Computed values

1. amorphous In-Ga-Zn oxide (In:Ga:Zn = 10:1:1), O atom (bonded to 3 In and 1 Zn; 2.78 Å from the defect) at an O vacancy (charge +2; the missing O was bonded to 2 In and 1 Zn; nearest metals Zn at 1.7 Å, In at 2.5 Å, In at 2.6 Å, In at 3.4 Å and In at 3.5 Å): HSE06 on r2SCAN geometries (remark: such values missed their lab check; a learned potential made the glass) oxygen-17 quadrupolar coupling C_Q -3.11 MHz
2. Ga-Zn-O in the amorphous phase (Ga:Zn at. ratio 1:5), O atom (bonded to 1 Ga and 3 Zn; 3.19 Å from the defect) at an O vacancy (charge 0; the missing O was bonded to 1 Ga and 3 Zn; nearest metals Zn at 1.4 Å, Zn at 1.8 Å, Zn at 1.9 Å, Ga at 3.0 Å and Zn at 3.4 Å): LAK on r2SCAN geometries (remark: such values missed their lab check; a learned potential made the glass; includes a lasting rearrangement of the glass) oxygen-17 quadrupolar coupling C_Q 1.97 MHz
3. amorphous indium gallium zinc oxide with an atomic ratio of In:Ga:Zn = 1:1:4, O atom (bonded to 2 In and 2 Zn; 2.34 Å from the defect) at interstitial H (charge -1; as H on metal; nearest metals In at 1.8 Å, In at 2.1 Å, Zn at 2.2 Å, Zn at 2.4 Å and Zn at 3.2 Å): r²SCAN (remark: such values missed their lab check; a learned potential made the glass; usually not the lowest form at this charge; the sign means little, as η is near 1) oxygen-17 quadrupolar coupling C_Q 2.14 MHz, EFG asymmetry parameter η 0.98
4. amorphous indium gallium zinc oxide with an atomic ratio of In:Ga:Zn = 1:4:1, O atom (bonded to 1 In, 1 Ga and 1 Zn at 1.80 to 2.09 Å), defect-free, quenched sample 5: HSE06 on r2SCAN geometries (remark: such values missed their lab check; a learned potential made the glass) oxygen-17 quadrupolar coupling C_Q 5.46 MHz